Computed values

When an In atom (with a share of the trapped electrons; neighbours O at 2.11, 2.13, 2.31 and 2.50 Å; nearest metal In at 2.92 Å; 2.64 Å from the defect) at interstitial H (charge -1; as a hydroxyl; nearest metals In at 2.5 Å, In at 2.6 Å, In at 2.6 Å, Ga at 2.9 Å and In at 3.0 Å) in amorphous multicomponent oxide with In, Ga and Zn cations in a mole ratio of 1:2:1 is calculated with r²SCAN (remark: a learned potential made the glass; it may ionize in a larger cell; metals trap two of the electrons, and in HSE06 such forms are almost never as stable as charge +1; includes a lasting rearrangement of the glass), the excess s-electron population in the atomic sphere over that of the same atom in the absence of the defect is 0.18.

We ran r²SCAN on an In atom (with a share of the trapped electrons; neighbours O at 2.24, 2.32, 2.48 and 2.54 Å; H at 2.06 Å; nearest metal In at 2.82 Å; 2.06 Å from the defect) at an O vacancy holding one H (charge -1; as H on metal; the missing O was bonded to 1 In and 2 Zn; nearest metals Zn at 1.8 Å, Zn at 2.0 Å, In at 2.2 Å, In at 3.2 Å and Zn at 3.3 Å) in non-crystalline In-Zn oxide of metal composition In:Zn = 1:2 (remark: a learned potential made the glass; it may ionize in a larger cell; metals trap two of the electrons, and in HSE06 such forms are almost never as stable as charge +1) and found that its excess s-electron population in the atomic sphere over that of the same atom in the absence of the defect is 0.17.

We ran r²SCAN on an In atom (with a share of the trapped electrons; neighbours O at 2.10, 2.13, 2.35 and 2.41 Å; nearest metal In at 2.89 Å; 2.85 Å from the defect) at interstitial H (charge -1; as a hydroxyl; nearest metals Zn at 2.3 Å, In at 2.5 Å, Ga at 2.6 Å, In at 2.8 Å and In at 3.4 Å) in amorphous multicomponent oxide with In, Ga and Zn cations in a mole ratio of 3:2:1 (remark: a learned potential made the glass; it may ionize in a larger cell; metals trap two of the electrons, and in HSE06 such forms are almost never as stable as charge +1) and found that its excess s-electron population in the atomic sphere over that of the same atom in the absence of the defect is 0.15.

We ran r²SCAN on a Ga atom (with a share of the trapped electrons; neighbours O at 1.81, 1.85 and 1.93 Å; nearest metal In at 2.67 Å; 1.91 Å from the defect) at an O vacancy (charge 0; the missing O was bonded to 3 In and 1 Ga; nearest metals In at 1.8 Å, Ga at 1.9 Å, In at 2.6 Å, In at 3.4 Å and In at 3.6 Å) in amorphous multicomponent oxide with In, Ga and Zn cations in a mole ratio of 2:1:1 (remark: a learned potential made the glass) and found that its excess s-electron population in the atomic sphere over that of the same atom in the absence of the defect is 0.06.

We ran r²SCAN on an In atom (with a share of the trapped electrons; neighbours O at 2.15, 2.16, 2.20, 2.22 and 2.35 Å; nearest metal Ga at 2.96 Å; 1.93 Å from the defect) at an O vacancy (charge 0; the missing O was bonded to 2 In and 1 Ga; nearest metals Ga at 1.6 Å, In at 1.9 Å, In at 2.6 Å, In at 3.5 Å and In at 3.7 Å) in amorphous multicomponent oxide with In, Ga and Zn cations in a mole ratio of 3:1:1 (remark: a learned potential made the glass; it may ionize in a larger cell) and found that its excess s-electron population in the atomic sphere over that of the same atom in the absence of the defect is 0.06.

When an In atom (with a share of the trapped electrons; neighbours O at 2.13, 2.14, 2.14 and 2.32 Å; nearest metal Ga at 2.61 Å; 4.18 Å from the defect) at interstitial H (charge -1; as a hydroxyl; nearest metals Zn at 2.3 Å, Ga at 2.3 Å, Zn at 2.6 Å, Zn at 2.7 Å and In at 2.7 Å) in amorphous In-Ga-Zn oxide (In:Ga:Zn = 4:2:3) is calculated with r²SCAN (remark: a learned potential made the glass; metals trap two of the electrons, and in HSE06 such forms are almost never as stable as charge +1), the excess s-electron population in the atomic sphere over that of the same atom in the absence of the defect is 0.11.

We ran r²SCAN on a Zn atom (with a share of the trapped electrons; neighbours O at 2.02, 2.09 and 2.22 Å; nearest metal Zn at 2.50 Å; 5.04 Å from the defect) at interstitial H (charge -1; as a hydroxyl; nearest metals Ga at 2.4 Å, Zn at 2.6 Å, Zn at 2.6 Å, In at 2.8 Å and Ga at 2.9 Å) in amorphous multicomponent oxide with In, Ga and Zn cations in a mole ratio of 2:2:1 (remark: a learned potential made the glass; it may ionize in a larger cell; metals trap two of the electrons, and in HSE06 such forms are almost never as stable as charge +1) and found that its excess s-electron population in the atomic sphere over that of the same atom in the absence of the defect is 0.06.

We ran r²SCAN on a Zn atom (with a share of the trapped electrons; neighbours O at 1.95, 2.09 and 2.10 Å; nearest metal Zn at 2.46 Å; 3.05 Å from the defect) at interstitial H (charge -1; as a hydroxyl; nearest metals Zn at 2.5 Å, Zn at 2.6 Å, Zn at 2.7 Å, Zn at 3.0 Å and Zn at 3.0 Å) in non-crystalline Ga-Zn oxide of metal composition Ga:Zn = 1:5 (remark: a learned potential made the glass; it may ionize in a larger cell; metals trap two of the electrons, and in HSE06 such forms are almost never as stable as charge +1) and found that its excess s-electron population in the atomic sphere over that of the same atom in the absence of the defect is 0.11.

When an In atom (with a share of the trapped electrons; neighbours O at 2.12, 2.19, 2.20, 2.28 and 2.28 Å; nearest metal In at 2.96 Å; 2.07 Å from the defect) at an O vacancy holding one H (charge -1; as H on metal; the missing O was bonded to 3 In; nearest metals In at 1.6 Å, In at 2.1 Å, In at 2.2 Å, Ga at 2.9 Å and Ga at 3.5 Å) in a-InGaZnO₄ obtained at a quenching rate of 3 K ps⁻¹ is calculated with r²SCAN (remark: a learned potential made the glass; metals trap two of the electrons, and in HSE06 such forms are almost never as stable as charge +1), the excess s-electron population in the atomic sphere over that of the same atom in the absence of the defect is 0.05.

When a Ga atom (with a share of the trapped electrons; neighbours O at 1.86, 1.88 and 1.89 Å; nearest metal Ga at 2.56 Å; 1.65 Å from the defect) at an O vacancy (charge 0; the missing O was bonded to 4 Ga; nearest metals Ga at 1.3 Å, Ga at 1.6 Å, Ga at 2.3 Å, Ga at 2.3 Å and Ga at 3.4 Å) in non-crystalline In-Ga oxide of metal composition In:Ga = 1:5 is calculated with r²SCAN (remark: a learned potential made the glass), the excess s-electron population in the atomic sphere over that of the same atom in the absence of the defect is 0.07.

When an In atom (with a share of the trapped electrons; neighbours O at 2.11, 2.23, 2.27 and 2.32 Å; nearest metal Zn at 2.53 Å; 2.53 Å from the defect) at interstitial H (charge -1; as a hydroxyl; nearest metals Zn at 2.3 Å, In at 2.5 Å, In at 2.6 Å, In at 2.6 Å and In at 2.8 Å) in amorphous multicomponent oxide with In, Ga and Zn cations in a mole ratio of 4:1:1 is calculated with r²SCAN (remark: a learned potential made the glass; it may ionize in a larger cell; metals trap two of the electrons, and in HSE06 such forms are almost never as stable as charge +1), the excess s-electron population in the atomic sphere over that of the same atom in the absence of the defect is 0.14.

We ran r²SCAN on an In atom (with a share of the trapped electrons; neighbours O at 2.15, 2.17, 2.19 and 2.36 Å; nearest metal In at 3.11 Å; 3.06 Å from the defect) at interstitial H (charge -1; as a hydroxyl; nearest metals Zn at 2.4 Å, In at 2.6 Å, In at 2.7 Å, In at 2.7 Å and In at 2.8 Å) in amorphous multicomponent oxide with In, Ga and Zn cations in a mole ratio of 5:1:3 (remark: a learned potential made the glass; it may ionize in a larger cell; metals trap two of the electrons, and in HSE06 such forms are almost never as stable as charge +1) and found that its excess s-electron population in the atomic sphere over that of the same atom in the absence of the defect is 0.10.

We ran r²SCAN on an In atom (with a share of the trapped electrons; neighbours O at 2.08, 2.15, 2.25 and 2.36 Å; nearest metal In at 2.91 Å; 1.89 Å from the defect) at an O vacancy (charge 0; the missing O was bonded to 2 In, 1 Ga and 1 Zn; nearest metals In at 1.8 Å, In at 1.9 Å, Ga at 2.2 Å, Zn at 2.5 Å and Ga at 3.6 Å) in amorphous multicomponent oxide with In, Ga and Zn cations in a mole ratio of 1:3:2 (remark: a learned potential made the glass) and found that its excess s-electron population in the atomic sphere over that of the same atom in the absence of the defect is 0.07.

We ran r²SCAN on an In atom (with a share of the trapped electrons; neighbours O at 2.20, 2.20, 2.22 and 2.40 Å; nearest metal Ga at 2.91 Å; 1.76 Å from the defect) at an O vacancy (charge 0; the missing O was bonded to 1 In and 3 Ga; nearest metals In at 1.8 Å, Ga at 1.9 Å, Ga at 2.3 Å, Ga at 2.3 Å and Ga at 3.2 Å) in non-crystalline In-Ga oxide of metal composition In:Ga = 1:2 (remark: a learned potential made the glass) and found that its excess s-electron population in the atomic sphere over that of the same atom in the absence of the defect is 0.18.

We ran r²SCAN on an In atom (with a share of the trapped electrons; neighbours O at 2.08, 2.10, 2.19, 2.27 and 2.38 Å; nearest metal In at 3.05 Å; 5.49 Å from the defect) at interstitial H (charge -1; as a hydroxyl; nearest metals In at 2.6 Å, Ga at 2.6 Å, In at 2.8 Å, In at 2.8 Å and In at 3.1 Å) in non-crystalline In-Ga oxide of metal composition In:Ga = 3:1 (remark: a learned potential made the glass; it may ionize in a larger cell; metals trap two of the electrons, and in HSE06 such forms are almost never as stable as charge +1; includes a lasting rearrangement of the glass) and found that its excess s-electron population in the atomic sphere over that of the same atom in the absence of the defect is 0.05.

We ran r²SCAN on an In atom (with a share of the trapped electrons; neighbours O at 2.09, 2.12, 2.19 and 2.25 Å; nearest metal Zn at 3.02 Å; 2.27 Å from the defect) at an O vacancy (charge 0; the missing O was bonded to 2 In and 2 Zn; nearest metals Zn at 2.1 Å, In at 2.3 Å, Zn at 2.3 Å, In at 2.5 Å and Zn at 2.9 Å) in amorphous multicomponent oxide with In, Ga and Zn cations in a mole ratio of 5:1:6 (remark: a learned potential made the glass; it may ionize in a larger cell) and found that its excess s-electron population in the atomic sphere over that of the same atom in the absence of the defect is 0.10.

We ran r²SCAN on an In atom (with a share of the trapped electrons; neighbours O at 2.07, 2.13 and 2.13 Å; H at 2.34 Å; nearest metal In at 2.97 Å; 1.66 Å from the defect) at an O vacancy holding one H (charge -1; as H on metal; the missing O was bonded to 3 In and 1 Zn; nearest metals In at 1.7 Å, In at 2.0 Å, In at 2.3 Å, In at 3.5 Å and In at 3.9 Å) in amorphous In-Ga-Zn oxide (In:Ga:Zn = 10:1:1) (remark: a learned potential made the glass; it may ionize in a larger cell; metals trap two of the electrons, and in HSE06 such forms are almost never as stable as charge +1) and found that its excess s-electron population in the atomic sphere over that of the same atom in the absence of the defect is 0.06.

We ran r²SCAN on a Ga atom (with a share of the trapped electrons; neighbours O at 1.87, 1.87 and 1.97 Å; nearest metal Ga at 2.45 Å; 1.27 Å from the defect) at an O vacancy (charge 0; the missing O was bonded to 3 Ga; nearest metals Ga at 1.3 Å, Ga at 1.7 Å, Ga at 3.0 Å, Ga at 3.2 Å and Ga at 3.3 Å) in amorphous Ga2O3 (remark: a learned potential made the glass; includes a lasting rearrangement of the glass) and found that its excess s-electron population in the atomic sphere over that of the same atom in the absence of the defect is 0.13.

We ran r²SCAN on an In atom (with a share of the trapped electrons; neighbours O at 2.07, 2.11 and 2.16 Å; nearest metal In at 2.80 Å; 1.76 Å from the defect) at an O vacancy (charge 0; the missing O was bonded to 4 In; nearest metals In at 1.8 Å, In at 2.0 Å, In at 2.6 Å, In at 3.0 Å and In at 3.7 Å) in amorphous form of In₂O₃ (remark: a learned potential made the glass; it may ionize in a larger cell) and found that its excess s-electron population in the atomic sphere over that of the same atom in the absence of the defect is 0.11.

When an In atom (with a share of the trapped electrons; neighbours O at 2.13, 2.17, 2.29 and 2.42 Å; nearest metal Zn at 2.65 Å; 2.53 Å from the defect) at interstitial H (charge -1; as a hydroxyl; nearest metals In at 2.5 Å, Zn at 2.6 Å, In at 2.7 Å, In at 2.9 Å and In at 2.9 Å) in non-crystalline In-Zn oxide of metal composition In:Zn = 2:1 is calculated with r²SCAN (remark: a learned potential made the glass; it may ionize in a larger cell; metals trap two of the electrons, and in HSE06 such forms are almost never as stable as charge +1; includes a lasting rearrangement of the glass), the excess s-electron population in the atomic sphere over that of the same atom in the absence of the defect is 0.10.

We ran r²SCAN on a Ga atom (with a share of the trapped electrons; neighbours O at 1.90, 1.93 and 2.06 Å; nearest metal Zn at 2.67 Å; 3.5 Å from the defect) at an O vacancy holding one H (charge -1; as H on metal; the missing O was bonded to 2 Ga and 1 Zn; nearest metals Ga at 1.6 Å, Zn at 2.0 Å, In at 3.0 Å, Zn at 3.2 Å and Zn at 3.4 Å) in amorphous multicomponent oxide with In, Ga and Zn cations in a mole ratio of 1:1:2 (remark: a learned potential made the glass; it may ionize in a larger cell; metals trap two of the electrons, and in HSE06 such forms are almost never as stable as charge +1; includes a lasting rearrangement of the glass) and found that its excess s-electron population in the atomic sphere over that of the same atom in the absence of the defect is 0.23.

We ran r²SCAN on a Ga atom (with a share of the trapped electrons; neighbours O at 1.88, 1.96 and 2.00 Å; nearest metal In at 2.77 Å; 4.32 Å from the defect) at an O vacancy holding one H (charge -1; as H on metal; the missing O was bonded to 1 In and 2 Zn; nearest metals Zn at 1.9 Å, Zn at 1.9 Å, In at 2.5 Å, Zn at 3.0 Å and Ga at 3.1 Å) in amorphous In-Ga-Zn oxide (In:Ga:Zn = 1:1:4) (remark: a learned potential made the glass; metals trap two of the electrons, and in HSE06 such forms are almost never as stable as charge +1; includes a lasting rearrangement of the glass) and found that its excess s-electron population in the atomic sphere over that of the same atom in the absence of the defect is 0.10.

When an In atom (with a share of the trapped electrons; neighbours O at 2.09, 2.29, 2.37 and 2.52 Å; nearest metal Zn at 2.97 Å; 1.81 Å from the defect) at an O vacancy (charge 0; the missing O was bonded to 2 In, 1 Ga and 1 Zn; nearest metals Zn at 1.8 Å, In at 1.8 Å, Ga at 2.3 Å, In at 2.6 Å and Zn at 3.3 Å) in amorphous multicomponent oxide with In, Ga and Zn cations in a mole ratio of 1:3:6 is calculated with r²SCAN (remark: a learned potential made the glass; it may ionize in a larger cell), the excess s-electron population in the atomic sphere over that of the same atom in the absence of the defect is 0.21.

We ran r²SCAN on a Zn atom (with a share of the trapped electrons; neighbours O at 1.99, 2.00 and 2.08 Å; nearest metal Ga at 2.39 Å; 1.59 Å from the defect) at an O vacancy (charge 0; the missing O was bonded to 1 Ga and 2 Zn; nearest metals Ga at 1.4 Å, Zn at 1.6 Å, Zn at 2.2 Å, Ga at 3.1 Å and Ga at 3.5 Å) in non-crystalline Ga-Zn oxide of metal composition Ga:Zn = 1:1 (remark: a learned potential made the glass) and found that its excess s-electron population in the atomic sphere over that of the same atom in the absence of the defect is 0.06.

When a Zn atom (with a share of the trapped electrons; neighbours O at 1.95 and 2.09 Å; nearest metal Ga at 2.49 Å; 1.45 Å from the defect) at an O vacancy (charge 0; the missing O was bonded to 1 Ga and 2 Zn; nearest metals Zn at 1.4 Å, Ga at 1.5 Å, Zn at 2.2 Å, Ga at 3.2 Å and Ga at 3.5 Å) in non-crystalline Ga-Zn oxide of metal composition Ga:Zn = 1:2 is calculated with r²SCAN (remark: a learned potential made the glass), the excess s-electron population in the atomic sphere over that of the same atom in the absence of the defect is 0.10.

When an In atom (with a share of the trapped electrons; neighbours O at 2.12, 2.24, 2.31, 2.33 and 2.33 Å; nearest metal Zn at 2.84 Å; 2.01 Å from the defect) at an O vacancy (charge 0; the missing O was bonded to 3 In and 1 Zn; nearest metals In at 2.0 Å, In at 2.0 Å, In at 2.7 Å, Zn at 2.7 Å and Zn at 2.9 Å) in non-crystalline In-Zn oxide of metal composition In:Zn = 1:3 is calculated with r²SCAN (remark: a learned potential made the glass; it may ionize in a larger cell), the excess s-electron population in the atomic sphere over that of the same atom in the absence of the defect is 0.08.